Calculated properties

compound; symmetry; theory; result
Ni3Zn2Al8; Cmmm; DFT (r2SCAN); "3d-projected local density of states at the Fermi level per eV per nickel atom 0.34; 3d-projected local density of states at the Fermi level per eV per zinc atom 0.010; 3p-projected local density of states at the Fermi level per eV per aluminum atom 0.25"
Pt2CuSn; I4/mmm; DFT (r2SCAN); "5d-projected local density of states at the Fermi level per eV per platinum atom 0.20; 3d-projected local density of states at the Fermi level per eV per copper atom 0.095; 5s-projected local density of states at the Fermi level per eV per tin atom 0.067; 5p-projected local density of states at the Fermi level per eV per tin atom 0.27"
Ba7PS5; Cmcm; r2SCAN+rVV10; "5d-projected local density of states at the Fermi level per eV per barium atom 0.35; 3p-projected local density of states at the Fermi level per eV per phosphorus atom 0.097; 3p-projected local density of states at the Fermi level per eV per sulfur atom 0.022"
Rh4InBi12; Im-3; r2SCAN+rVV10; "4d-projected local density of states at the Fermi level per eV per rhodium atom 0.40; 5s-projected local density of states at the Fermi level per eV per indium atom 0.037; 5p-projected local density of states at the Fermi level per eV per indium atom 0.67; 6s-projected local density of states at the Fermi level per eV per bismuth atom 0.055; 6p-projected local density of states at the Fermi level per eV per bismuth atom 0.22"
Sc; R-3m; DFT (r2SCAN); 3d-projected local density of states at the Fermi level per eV per scandium atom 0.67
CrPt4CuGa2; P4/mmm; DFT (r2SCAN); "3d-projected local density of states at the Fermi level per eV per chromium atom 0.91; 5d-projected local density of states at the Fermi level per eV per platinum atom 0.34; 3d-projected local density of states at the Fermi level per eV per copper atom 0.19; 4s-projected local density of states at the Fermi level per eV per gallium atom 0.061; 4p-projected local density of states at the Fermi level per eV per gallium atom 0.25"
Zr3AuO; Cmcm; DFT (r2SCAN); "4d-projected local density of states at the Fermi level per eV per zirconium atom 0.86; 5d-projected local density of states at the Fermi level per eV per gold atom 0.16; 2p-projected local density of states at the Fermi level per eV per oxygen atom 0.036"
Ca3Pd2Sn3; C2/m; DFT (r2SCAN); "3d-projected local density of states at the Fermi level per eV per calcium atom 0.24; 4d-projected local density of states at the Fermi level per eV per palladium atom 0.25; 5s-projected local density of states at the Fermi level per eV per tin atom 0.057; 5p-projected local density of states at the Fermi level per eV per tin atom 0.57"